Within r²SCAN, an O atom (bonded to 1 In, 1 Ga and 1 Zn; 3.08 Å from the defect) at an O vacancy (charge 0; the missing O was bonded to 1 In, 1 Ga and 2 Zn; nearest metals Ga at 1.6 Å, In at 1.7 Å, Zn at 2.4 Å, Zn at 2.5 Å and Zn at 3.5 Å) in amorphous In-Ga-Zn oxide (In:Ga:Zn = 4:1:1) (remark: not checked against measurements; a learned potential made the glass; with the core hole its sign may differ) is found to have an O 1s binding energy shift in the initial-state approximation, relative to the O mean in the pristine film of -0.04 eV and an initial-state O 1s core-level binding energy shift relative to the same atom in the defect-free structure of -0.18 eV. Within PBEsol, Mn hopping between interstitial positions in gallium(III) nitride (path: the lowest for long-range travel within one plane, charge +2) (remark: a rival form or path lies close; not checked against measurements) is found to have a migration volume ΔVm = ∂Em/∂P of 4.2 Å³.